First-principles data

[a fit to the RPA's screening (on r2SCAN's bands)] pyroxene CaZnGe₂O₆: reciprocal screening length = 1.42 Å⁻¹
[a fit to the RPA's screening (on r2SCAN's bands)] LiAlSe2 [Pna21]: reciprocal screening length = 1.16 Å⁻¹
[a fit to the RPA's screening (on r2SCAN's bands)] Li2SiO3 [C2221]: reciprocal screening length = 1.42 Å⁻¹
[a fit to the RPA's screening (on r2SCAN's bands)] TlBiCl6 [C2/m]: reciprocal screening length = 1.19 Å⁻¹
[a fit to the RPA's screening (on r2SCAN's bands)] orthorhombic Li₂MgCl₄ [Cmmm, no. 65]: reciprocal screening length = 1.30 Å⁻¹
[a fit to the RPA's screening (on r2SCAN's bands)] monoclinic CsAlSe₂ [C2/c, no. 15]: reciprocal screening length = 1.14 Å⁻¹
[a fit to the RPA's screening (on r2SCAN's bands)] tetragonal ordered Cd₀.₅Zn₀.₅Se [P4̄m2, no. 115]: reciprocal screening length = 1.24 Å⁻¹
[a fit to the RPA's screening (on r2SCAN's bands)] ZnSe: reciprocal screening length = 1.23 Å⁻¹
[a fit to the RPA's screening (on r2SCAN's bands)] α-ZnAl₂S₄: reciprocal screening length = 1.30 Å⁻¹
[a fit to the RPA's screening (on r2SCAN's bands)] ZnSiSb2 [I-42d]: reciprocal screening length = 1.16 Å⁻¹
[a fit to the RPA's screening (on r2SCAN's bands)] monoclinic Cs₂KBiCl₆ [P2₁/c, no. 14]: reciprocal screening length = 1.20 Å⁻¹
[a fit to the RPA's screening (on r2SCAN's bands)] CaSnN2 [R-3m]: reciprocal screening length = 1.43 Å⁻¹
[a fit to the RPA's screening (on r2SCAN's bands)] monoclinic BiBrCl₆ [C2, no. 5]: reciprocal screening length = 1.17 Å⁻¹
[a fit to the RPA's screening (on r2SCAN's bands)] LaOI [P4/nmm]: reciprocal screening length = 1.27 Å⁻¹
[a fit to the RPA's screening (on r2SCAN's bands)] rhombohedral NaYO₂ [R3̄m, no. 166]: reciprocal screening length = 1.37 Å⁻¹
[a fit to the RPA's screening (on r2SCAN's bands)] tetragonal Cs₃MgICl₄ [I4/mcm, no. 140]: reciprocal screening length = 1.20 Å⁻¹